Calculated properties

| compound | space group | case | functional | remark | result |
|---|---|---|---|---|---|
| Ni$_{20}$B$_{6}$Sn$_{3}$ | #225 | +3% uniaxial strain along [111] | DFT-r2SCAN | - | maximum atom-resolved spin moment 0.061 μB; ΔE vs. the undeformed cell 6.417 meV per atom; applied uniaxial stress (σ > 0 for tension) 6.523 GPa |
| TaSiC2 | P63mc | - | SevenNet-0 (machine-learned potential) | doubtful: it relaxed to a cell whose proportions differ from the given one's by over 8% | cell volume per atom 12.0 Å³ per atom |